First-principles data

CdSc2S4 [Fd-3m]
functional: r2SCAN+rVV10
theoretical Kane parameter E_p for the transition across the lowest direct bandgap: 1.04 eV

Na5CuSb2 [Pmma]
functional: DFT (r2SCAN)
theoretical Kane parameter E_p for the transition across the lowest direct bandgap: 2.47 eV

CaCu2O4 [I41/a]
functional: r2SCAN+U
theoretical Kane parameter E_p for the transition across the lowest direct bandgap: 0.00 eV
theoretical absorption onset offset E_onset − E_g: 0.35 eV
optical anisotropy Δn (589 nm): 1.369
n(589 nm): 3.60

Ta2V4O9 [Pbcn]
functional: r2SCAN+U
theoretical Kane parameter E_p for the transition across the lowest direct bandgap: 0.11 eV
theoretical absorption onset offset E_onset − E_g: 0.08 eV
optical anisotropy Δn (589 nm): 0.370
n(589 nm): 2.89

Mg2HgTe3 [Cc]
functional: r2SCAN+rVV10
theoretical Kane parameter E_p for the transition across the lowest direct bandgap: 9.83 eV

K3LiCuSiAs3 [P-6]
functional: DFT (r2SCAN)
theoretical Kane parameter E_p for the transition across the lowest direct bandgap: 0.00 eV

FeGaRh2O6 [Pc]
functional: r2SCAN+U
theoretical Kane parameter E_p for the transition across the lowest direct bandgap: 0.01 eV
theoretical absorption onset offset E_onset − E_g: 0.17 eV
optical anisotropy Δn (589 nm): 0.592
n(589 nm): 3.66

ZrMo6S8 [P1]
functional: DFT (r2SCAN)
theoretical Kane parameter E_p for the transition across the lowest direct bandgap: 0.05 eV

CuHgTeI [Pmma]
functional: DFT (r2SCAN)
theoretical Kane parameter E_p for the transition across the lowest direct bandgap: 0.00 eV

AlAs3Te6 [Cm], gap: HSE06, wavelength: 2000, thickness: 500
functional: DFT (r2SCAN)
theoretical Kane parameter E_p for the transition across the lowest direct bandgap: 2.14 eV

V2WO6 [Pbcn]
functional: r2SCAN+U
theoretical Kane parameter E_p for the transition across the lowest direct bandgap: 0.04 eV
theoretical absorption onset offset E_onset − E_g: 0.40 eV
optical anisotropy Δn (589 nm): 0.082
n(589 nm): 2.61

Ga6Sn2GeSe9 [P31m]
functional: r2SCAN+rVV10
theoretical Kane parameter E_p for the transition across the lowest direct bandgap: 2.46 eV

ThSiO4 [I41/a], gap: HSE06, wavelength: 589, thickness: 500
functional: DFT (r2SCAN)
theoretical Kane parameter E_p for the transition across the lowest direct bandgap: 0.04 eV

WTe2 [P63/mmc]
functional: DFT (r2SCAN)
theoretical Kane parameter E_p for the transition across the lowest direct bandgap: 0.95 eV

Mg2TeS [R3m]
functional: r2SCAN+rVV10
theoretical Kane parameter E_p for the transition across the lowest direct bandgap: 0.90 eV

LiLuMg12Se13S [P3m1], gap: G0W0, wavelength: 589, thickness: 500
functional: DFT (r2SCAN)
theoretical Kane parameter E_p for the transition across the lowest direct bandgap: 0.01 eV

ZnGa4Se5 [P-3m1]
functional: DFT (r2SCAN)
theoretical Kane parameter E_p for the transition across the lowest direct bandgap: 2.61 eV

Cu4Ge2HI4Br [P3m1]
functional: DFT (r2SCAN)
theoretical Kane parameter E_p for the transition across the lowest direct bandgap: 0.06 eV

MgP4Te [Pc], gap: HSE06, wavelength: 589, thickness: 500
functional: r2SCAN+rVV10
theoretical Kane parameter E_p for the transition across the lowest direct bandgap: 1.05 eV

HgI2 [P63/mmc]
functional: DFT (r2SCAN)
theoretical Kane parameter E_p for the transition across the lowest direct bandgap: 0.31 eV
theoretical absorption onset offset E_onset − E_g: 0.16 eV

La2CuAlO6 [R-3]
functional: r2SCAN+U
theoretical Kane parameter E_p for the transition across the lowest direct bandgap: 0.00 eV
theoretical absorption onset offset E_onset − E_g: 0.16 eV
optical anisotropy Δn (589 nm): 0.241
n(589 nm): 2.14

LiMg11HgAu5Al6O24 [P-1]
functional: DFT (r2SCAN)
theoretical Kane parameter E_p for the transition across the lowest direct bandgap: 0.00 eV

GaSiTe [R-3m]
functional: r2SCAN+rVV10
theoretical Kane parameter E_p for the transition across the lowest direct bandgap: 0.31 eV

SrFe2O4 [Pnma], gap: HSE06, wavelength: 193, thickness: 500
functional: r2SCAN+U
theoretical Kane parameter E_p for the transition across the lowest direct bandgap: 0.01 eV